Calculated properties

cesium lanthanum copper selenide CsLa2CuSe4 in Cmcm; hybrid DFT (HSE06); calculated Eg (direct) 1.85 eV; calculated Eg (with SOC) 1.78 eV
lithium bismuth oxide Li3BiO4 in P42/mnm; GW (G0W0@r2SCAN); calculated Eg (direct) 3.44 eV; VBM quasiparticle weight Z 0.73; quasiparticle weight at the conduction band minimum 0.78; calculated Eg (with SOC) 3.20 eV; calculated min. direct gap (incl. SOC) 3.47 eV
Ba2AuP in R-3m; hybrid DFT (HSE06); calculated Eg (direct) 1.16 eV; calculated Eg (with SOC) 1.06 eV; calculated min. direct gap (incl. SOC) 1.06 eV
Cs2HfMo3O12 in C2/c; DFT (r2SCAN); calculated Eg (direct) 4.26 eV; calculated Eg (with SOC) 4.21 eV
calcium monophosphide (CaP) in P-62m; hybrid DFT (HSE06); calculated Eg (direct) 1.74 eV; calculated Eg (with SOC) 0.98 eV
bismuth titanium sulfide BiTi4S8 in C2; DFT (r2SCAN); calculated Eg (direct) 0.18 eV; calculated Eg (with SOC) 0.00 eV
RaSrHfSnO6 in F-43m; hybrid DFT (HSE06); calculated Eg (direct) 5.57 eV; calculated Eg (with SOC) 5.57 eV; calculated min. direct gap (incl. SOC) 5.57 eV
C14H11ErN2O11 in P-1; hybrid DFT (HSE06) (remark: 4f levels left out); calculated Eg (direct) 3.88 eV
gallium tin bismuth telluride GaSnBiTe in R3m; hybrid DFT (HSE06); calculated Eg (direct) 0.37 eV; calculated Eg (with SOC) 0.00 eV
K2Na2Sm4Ta2O13 in C2/c; hybrid DFT (HSE06) (remark: 4f levels left out); calculated Eg (direct) 5.57 eV; calculated Eg (with SOC) 5.56 eV; calculated min. direct gap (incl. SOC) 5.56 eV
C6H18O8P2Zn in C2/c; hybrid DFT (HSE06); calculated Eg (direct) 7.22 eV; calculated Eg (with SOC) 7.20 eV
potassium barium thorium oxide K2BaThO4 in P2/m; hybrid DFT (HSE06); calculated Eg (direct) 4.45 eV; calculated Eg (with SOC) 4.31 eV; calculated min. direct gap (incl. SOC) 4.31 eV
BaPtPuO6 in P-31c; hybrid DFT (HSE06); calculated Eg (direct) 2.10 eV
Na3Li5Cl8 in R-3m; hybrid DFT (HSE06); calculated Eg (direct) 7.14 eV; calculated Eg (with SOC) 7.10 eV
La3NdO4Se3 in Amm2; hybrid DFT (HSE06) (remark: 4f levels left out); calculated Eg (direct) 2.32 eV
C6H16N2S4W in P-1; r2SCAN+rVV10; calculated Eg (direct) 2.54 eV; calculated Eg (with SOC) 2.53 eV